First-principles data

At the r²SCAN level, ordered ZnS$_{0.25}$Te$_{0.75}$ in R3m shows a mean atomic volume of 26.3 Å³/atom.

According to PET-OMAD-S (machine-learned potential), HfCs$_{2}$Cl$_{4}$Br$_{2}$ in C2/m has a mean atomic volume of 31.6 Å³/atom.

At the r²SCAN level, the Zr-Nb compound Zr$_{5}$Nb in C2/m shows a mean atomic volume of 22.2 Å³/atom.

According to LDA, BaZnGa2Ge in I-4m2 has a mean atomic volume of 21.0 Å³/atom.

At the SevenNet-0+D3(BJ) (machine-learned potential) level, lanthanum yttrium niobium oxide (LaYNb$_{2}$O$_{8}$) in I$\bar{4}$ shows a mean atomic volume of 13.4 Å³/atom.

According to LDA, AgAsSe in P-3m1 has a mean atomic volume of 25.3 Å³/atom.

According to PET-OMAD-S (machine-learned potential), Nb2AuC in P63/mmc has a mean atomic volume of 14.6 Å³/atom.

According to rSCAN, the Li-In compound Li$_{2}$In in I4/mmm has a mean atomic volume of 18.2 Å³/atom.